[PET-OMAD-S (machine-learned potential)] ZrTaC2 [No. 166], neutral C vacancy defect (next to 6 Ta), 32-atom cell, from the pure elements: formation energy = 0.99 eV
[HSE] InGa7As2Sb6 [P1], neutral Sb vacancy (site 1 of 6), 32-atom cell, from the pure elements (remark: doubtful: it includes the strain energy of another functional's geometry): formation energy = 3.21 eV
[PET-MAD-S 1.6 (machine-learned potential)] Y3Ag2Al [No. 164], neutral antisite Al on the Y sublattice (next to 5 Ag, 3 Al and 6 Y), 36-atom cell, from the pure elements: formation energy = 1.01 eV
[r²SCAN] CaIr4Si2 [P42/mnm], neutral Ir-on-Ca antisite, 28-atom cell, from the pure elements: formation energy = 4.34 eV
[GGA-PBEsol] Ti3Ga2N [P4132], neutral Ti vacancy, 24-atom cell, from the pure elements: formation energy = 3.03 eV
[r2SCAN+rVV10] KAgZrF6 [No. 149], neutral native K interstitial, 27-atom cell, from the pure elements (remark: doubtful: it includes the strain energy of another functional's geometry): formation energy = -2.29 eV
[HSE] In2Al5As6Sb [No. 8], neutral antisite As on the Al sublattice (site 2 of 5), 42-atom cell, from the pure elements (remark: doubtful: it includes the strain energy of another functional's geometry): formation energy = 2.63 eV
[r²SCAN] ZrRhAl2 [No. 123], neutral Al vacancy defect, 32-atom cell, from the pure elements: formation energy = 2.95 eV
[rVV10] Ti2Pt2Se7Te [No. 6], neutral antisite Pt on the Ti sublattice (site 2 of 2), 24-atom cell, from the pure elements: formation energy = 2.57 eV
[SevenNet-l3i5 (machine-learned potential)] AgCu4F8 [No. 12], neutral F vacancy defect (site 2 of 3), 26-atom cell, from the pure elements (remark: doubtful: it relaxed to a cell whose proportions differ from the given one's by over 8%): formation energy = 2.79 eV
[r²SCAN] LaBiO3 [R-3], neutral Bi-on-La antisite, 30-atom cell, from the pure elements: formation energy = 6.29 eV
[rVV10] ScSbSeTe2 [No. 1], neutral Sc vacancy defect (site 3 of 3), 30-atom cell, from the pure elements (remark: doubtful: the cell, or its vacuum, may be too small for this result): formation energy = 4.37 eV
[HSE] Pd5Ag2Bi [No. 12], neutral antisite Bi on the Ag sublattice, 32-atom cell, from the pure elements (remark: doubtful: it includes the strain energy of another functional's geometry): formation energy = -0.67 eV
[r²SCAN] CdZnSeTe [No. 24], neutral Te vacancy defect (site 1 of 2), 32-atom cell, from the pure elements: formation energy = 3.03 eV
[DFT-LDA] BiSF [No. 62], neutral F vacancy defect, 24-atom cell, from the pure elements (remark: doubtful: it includes the strain energy of another functional's geometry): formation energy = 4.33 eV
[r2SCAN-L] YbNi4P2 [No. 136], neutral Ni vacancy defect, 28-atom cell, from the pure elements (remark: doubtful: it includes the strain energy of another functional's geometry): formation energy = 1.33 eV
[GGA-PBEsol] Si3C [Cmcm], neutral O interstitial, 32-atom cell, C-rich: formation energy = -3.08 eV
[DFT-LDA] Mg5HfAu6 [P-1], neutral Mg vacancy (site 3 of 3), 24-atom cell, from the pure elements (remark: doubtful: it includes the strain energy of another functional's geometry): formation energy = 2.64 eV
[HSE] InAl5As6 [No. 5], neutral antisite As on the In sublattice, 48-atom cell, from the pure elements: formation energy = 2.10 eV
[HSE] Ca9In4N [P-1], neutral Ca vacancy (13-fold site), 28-atom cell, from the pure elements (remark: doubtful: it includes the strain energy of another functional's geometry): formation energy = 1.55 eV
[mBEEF] SnSi3C2Ge2 [No. 156], neutral Sn vacancy defect (site 2 of 2), 48-atom cell, from the pure elements (remark: doubtful: it includes the strain energy of another functional's geometry): formation energy = 1.59 eV
[GGA-PBEsol] HfPdNiAl [P63mc], neutral Ni vacancy, 32-atom cell, from the pure elements: formation energy = 2.14 eV
[HSE06+D3(BJ)] Mo4S5Te3 [No. 6], neutral antisite Te on the S sublattice (site 5 of 5), 24-atom cell, from the pure elements (remark: doubtful: it includes the strain energy of another functional's geometry): formation energy = 0.70 eV
[PET-OMat-S (machine-learned potential)] Ba5Sr4Ca4 [No. 2], neutral native Ba interstitial, 26-atom cell, from the pure elements (remark: doubtful: the cells may differ in a second way, such as a distortion that only some of them made, so their differences needn't come from the stated change): formation energy = 0.94 eV